First-principles data

DFT-HSE06 run on threefold-coordinated Si with a dangling bond and three Si neighbours near the interface of SiO2 with Si0.75Ge0.25(001) pseudomorphically strained to Si, 0.8 Å into the Si0.75Ge0.25 from interface 2, Fermi level at the VBM of Si0.75Ge0.25, against H2 molecules (remark: one site in one model; not checked against measurements) finished: defect formation energy from the H-passivated site, charge state +1 = 1.40 eV, defect formation energy from the H-passivated site, charge state 0 = 1.09 eV, defect formation energy from the H-passivated site, charge state -1 = 1.77 eV
DFT-HSE06 run on Si-O• defect near the SiO2/Si(001) interface in interface model 4, 7.4 Å deep in amorphous SiO2 measured from interface 1, Fermi level at the VBM of Si, H2 molecules as reservoir (remark: one site in one model; not checked against measurements) finished: defect formation energy from the H-passivated site, charge state 0 = 3.27 eV, defect formation energy from the H-passivated site, charge state -1 = 3.28 eV
DFT-HSE06 run on Si dangling bond (two Si and one O back bonds) near the interface of La-doped HfO2/SiO2/Si(001), 0.5 Å into the Si from interface 1, the upper (001) face of Si against SiO2, Fermi level at the VBM of Si, against H2 molecules (remark: one site in one model; not checked against measurements) finished: defect formation energy from the H-passivated site, charge state +1 = 1.16 eV, defect formation energy from the H-passivated site, charge state 0 = 1.37 eV, defect formation energy from the H-passivated site, charge state -1 = 2.49 eV